Formula, Symmetry, System, Theory, Os nearest-neighbour distance at the dislocation core [Å], Löwdin charge on Os at the dislocation core [e], Distance from the dislocation core center to the most stable site [Å], "Excess Voronoi volume of the lowest-energy site, evaluated in the undecorated dislocation core [%]"
Mo, Im-3m, "Os on Mo's site at the 1/2⟨111⟩ screw dislocation, Burgers vector 1/2⟨111⟩, line along ⟨111⟩, one defect per 8.1 Å of line", GGA-PBEsol, 2.64, 0.17, 1.6, 3.3